Computed values

Q: What does r2SCAN+SOC give for palladium disulfide in #12 (remark: The undoped crystal's own electrons and holes change the coefficient by 10 μV/K or more up to 10¹⁹ per cm³ at 300 K, up to 10²⁰ at 600 K and up to 10²⁰ at 900 K, and the second set's often at heavier doping and lower temperature too. Those values, of which some even have their sign reversed, hang on the gap, and on giving electrons and holes the same relaxation time. r2SCAN usually makes a gap too narrow. HSE06 gives these bands a gap of 0.84 eV)?
A: The undoped Seebeck coefficient (best conducting, 300 K) is -194 μV/K, the undoped Seebeck coefficient (best conducting, 600 K) is -124 μV/K, the undoped Seebeck coefficient (best conducting, 900 K) is -97 μV/K, the undoped Seebeck coefficient (second, 300 K) is -205 μV/K, the undoped Seebeck coefficient (second, 600 K) is -189 μV/K and the undoped Seebeck coefficient (second, 900 K) is -185 μV/K.